Calculated properties

AgPt3O6 (Cmmm) by DFT-r2SCAN → magnetic moment 0.06 μB/atom
tetragonal Au₆InSn (P4/mmm, no. 123) by DFT-r2SCAN → states at the Fermi level 0.29 per eV per atom
trigonal Tl₃Ag(SeO₄)₂ (P3̄m1, no. 164) by DFT-r2SCAN → electron effective mass 0.64 m_e
baylissite (K₂Mg(CO₃)₂·4H₂O) by r2SCAN+rVV10 → distance to the next valence band 0.00 eV
rhombohedral La₃Ni₂Ir₇ (R3̄m, no. 166), Ir-193 Mossbauer data by DFT-r2SCAN → mean isomer shift against Ir metal 1.19 mm/s
monoclinic C₉H₇BrCl₃N₃ (P2₁, no. 4) by DFT-HSE06 → theoretical band gap 3.09 eV
rhombohedral ordered Sr₁.₇₅Ca₀.₂₅MnFeO₆ (R3m, no. 160) by DFT-HSE06 → theoretical gap of one spin 2.05 eV
MgZrMoO6 (P42nm) by DFT-r2SCAN → mean Bader basin volume (Mg) 4.7 Å³, mean Bader basin volume (Zr) 10.1 Å³, mean Bader basin volume (Mo) 8.4 Å³, mean Bader basin volume (O) 13.5 Å³
monoclinic PbUO₄ (lead uranate) (C2/c, no. 15) by r2SCAN shifted to the HSE06 gap → onset of direct absorption at 1 per μm 3.92 eV, theoretical onset above band gap 0.24 eV, onset of direct absorption at 10 per μm 4.34 eV, direct absorption at 589 nm 0.00 per μm, efficiency of an ideal solar cell 0.5 μm thick by direct absorption 0.2 %
tetragonal Na₂HgSiS₄ (I4̄, no. 82) by DFT-HSE06 → theoretical band gap 3.26 eV
triclinic V₄(P₄O₁₃)(PO₄)(P₂O₇) (P1̄, no. 2) by r2SCAN+U → shear modulus 49.1 GPa, Young's modulus 126 GPa, Poisson ratio 0.28, density 3.04 g/cm³, hydrostatic bulk modulus 95.3 GPa, universal anisotropy index 0.73
orthorhombic Cu₂MgO₄ (Imma, no. 74) by DFT-r2SCAN → field gradient Vzz (Mg) 0.77 ×10²¹ V/m², field gradient's asymmetry (Mg) 0.72, quadrupole coupling size (Mg) 3.69 MHz, highest NQR line (Mg) 1.02 MHz
orthorhombic ordered LiIn₀.₅Al₀.₅F₃ (Imm2, no. 44) by DFT-r2SCAN → electron mass (along c) 0.84 m_e, electron mass (along a) 1.2 m_e, electron mass (along b) 1.6 m_e
monoclinic RbLiUTe₃ (P2₁/m, no. 11) by r2SCAN+rVV10 → magnetic moment 0.00 μB/atom
orthorhombic MgRh₂Ga₅ (Immm, no. 71) by DFT-r2SCAN → colour CIELAB (L*) 79, colour CIELAB (a*) 1, colour CIELAB (b*) 4, colour CIELAB (C*) 4
monoclinic LiCeClF₄ (C2/m, no. 12) by DFT-r2SCAN → field gradient Vzz (Cl) -4.21 ×10²¹ V/m², field gradient's asymmetry (Cl) 0.86, quadrupole coupling size (Cl) 8.32 MHz, highest NQR line (Cl) 4.64 MHz